First-principles data

Sb2Te3, Te primary knock-on atom (PKA), tetradymite structure, recoil atom with 6 Sb bonds, 140-atom supercell at 0 K, r2SCAN+rVV10 equilibrium lattice, kicked along [0.66 -1 0.34 -0.02], 48° off the nearest bond, line of flight 0.9 Å from the Te atom 4.2 Å ahead, one trajectory, recoil energy 15.7 eV
functional: r²SCAN molecular dynamics
kinetic energy of the struck atom (at 7.51 fs): 15.42 eV
kinetic energy of the struck atom (at 12.18 fs): 14.95 eV
kinetic energy of the struck atom (at 16.94 fs): 14.24 eV
kinetic energy of the struck atom (at 24.33 fs): 12.72 eV
kinetic energy of the struck atom (at 35.02 fs): 10.08 eV
kinetic energy of the struck atom (at 54.33 fs): 5.38 eV

AlAs [F-43m, cubic], As primary knock-on atom (PKA), 144-atom simulation box at 0 K, individual trajectory at recoil energy 46.9 eV, 4 bonded Al neighbours, impulse along [-0.08 -1 -0.75] at 33° to the direction towards one of them, As atom 4.0 Å forward along the recoil axis and 0.6 Å off it
functional: r²SCAN molecular dynamics
kinetic energy of the struck atom (at 675.47 fs): 0.44 eV
kinetic energy of the struck atom (at 1011.42 fs): 0.32 eV
kinetic energy of the struck atom (at 1517.87 fs): 0.06 eV

BN, B primary knock-on atom (PKA), hexagonal BN structure, bonded to 3 N, 192-atom cell at 0 K, at r2SCAN+rVV10's lattice, kicked about 3° off [11-20], 33° from pointing at a bonded neighbour, on a line that passes 0.1 Å from the B atom 2.5 Å ahead, one trajectory after a recoil of 81 eV
functional: r²SCAN molecular dynamics
kinetic energy of the struck atom (at 2.08 fs): 64.08 eV
kinetic energy of the struck atom (at 3.02 fs): 57.21 eV
kinetic energy of the struck atom (at 4.75 fs): 49.81 eV
kinetic energy of the struck atom (at 7.01 fs): 21.15 eV
kinetic energy of the struck atom (at 10.06 fs): 1.46 eV
kinetic energy of the struck atom (at 15.5 fs): 1.46 eV

AlN [P6_3mc, hexagonal], Al primary knock-on atom (PKA), B4 (wurtzite) structure, knock-on atom with 4 bonds to N, 192-atom box at 0 K, knock-on direction [-0.73 1 -0.27 -0.28], 43° from aiming at a first neighbour, N atom at forward distance 3.5 Å and lateral offset 1.0 Å, one simulation with 88.7 eV initial kinetic energy
functional: r²SCAN molecular dynamics
kinetic energy of the struck atom (at 36.65 fs): 1.53 eV
kinetic energy of the struck atom (at 54.96 fs): 0.44 eV
kinetic energy of the struck atom (at 80.21 fs): 0.18 eV
kinetic energy of the struck atom (at 120.4 fs): 0.35 eV
kinetic energy of the struck atom (at 181.3 fs): 0.47 eV
kinetic energy of the struck atom (at 270.39 fs): 0.10 eV

WSe2, Se primary knock-on atom (PKA), 2H, bonded to 3 W, 150 atoms at 0 K, r2SCAN+rVV10 lattice, kick [-0.11 -0.89 1 -0.55], 104° off bond, 1.2 Å impact parameter with the Se atom 4.9 Å ahead, one run after a 11.9 eV kick
functional: r²SCAN molecular dynamics
remark: may be off, as a trajectory didn't conserve energy well
kinetic energy of the struck atom (at 60.92 fs): 2.94 eV
kinetic energy of the struck atom (at 95.43 fs): 0.88 eV
kinetic energy of the struck atom (at 139.47 fs): 0.87 eV
kinetic energy of the struck atom (at 206.97 fs): 0.32 eV
kinetic energy of the struck atom (at 311.97 fs): 0.47 eV
kinetic energy of the struck atom (at 461.97 fs): 0.16 eV

GaSb [F-43m, cubic], Sb primary knock-on atom (PKA), struck atom bonded to 4 Ga, 15.7 eV transferred, single event, 144 atoms per cell, 0 K, initial momentum ~3° off [110] and 33° off the direction to a bonded atom, Sb lying 4.3 Å downrange at a lateral offset of 0.2 Å
functional: r²SCAN molecular dynamics
kinetic energy of the struck atom (at 864.79 fs): 0.26 eV
kinetic energy of the struck atom (at 1292.29 fs): 0.09 eV